First-principles data

orthorhombic Sb2Se3, substitutional boron impurity at the selenium site (BSe), Wyckoff position 4c, coordinated by 5 Sb at an average distance of 3.00 Å by DD-RSH-CAM => distance from the B atom to its nearest neighbour, Se (charge +5) 1.91 Å, displacement of the B atom from the lattice site (charge +5) 3.20 Å, distance from the B atom to its nearest neighbour, Se (charge +3) 2.03 Å, displacement of the B atom from the lattice site (charge +3) 2.52 Å, distance from the B atom to its nearest neighbour, Se (charge +1) 2.02 Å, displacement of the B atom from the lattice site (charge +1) 2.94 Å